- a-SiO2 slab with a trimethylsilyloxy surface density of 2.1/nm² and a surface OH density of 2.1/nm², etch step (*O)3Si(OH) + HF(g) + NH3(g) → (*O)2SiF(OH) + *OH + NH3(g) (HF breaking the Si-O back bond, with NH3 as the proton's relay), surface Si with pre-reaction bonds to O of 1.60, 1.61, 1.62 and 1.65 Å, of which the 1.61 Å one breaks, lateral cell area 1.45 nm²: r2SCAN+rVV10 (remark: one patch of a glass that a learned potential made; one site of one small amorphous model) length of the newly formed Si–F bond in the product 1.60 Å, length of the newly formed O–H bond in the product 0.96 Å
- slab of Si0.5Ge0.5(100) with OH and H bonded to the Si and Ge atoms of each dimer, respectively, on alternating sides of the row, etch step (*Ge)2(*GeH)Si(OH) + HF(g) + HF(g) → (*Ge)2SiF(OH) + *GeH2 + HF(g) (HF breaking the Si-Ge dimer bond, with a second HF as the proton's relay), Si site with initial bond lengths Si-O 1.66 Å and Si-Ge 2.39, 2.39, 2.46 Å, breaking the 2.46 Å bond, 1.22 nm² cell: r2SCAN+rVV10 (remark: one random arrangement of the alloy) length of the newly formed Si–F bond in the product 1.61 Å, length of the newly formed Ge–H bond in the product 1.53 Å